Computed values

Compound & Space group & System & Functional & Result \\
\hline
Ag₃PdZn₂Si₄ & C2 & - & PET-OMAD-S (machine-learned potential) & shear modulus (Hill average) 26.03 GPa; Young's modulus (Hill average) 71.94 GPa; highest zone-centre vibration of the computed cell 433.6 cm⁻¹; Poisson's ratio (Hill average) 0.382; longitudinal speed of sound in a polycrystal 4.543 km/s; transverse speed of sound in a polycrystal 1.986 km/s \\
Cs₆OTe₂ & Fm3̄m & arsenic at the tellurium position, 12.5% As substitution & r²SCAN+D3(BJ)-ATM & net spin moment of the cell 1 μB; largest spin moment on one atom 0.800 μB \\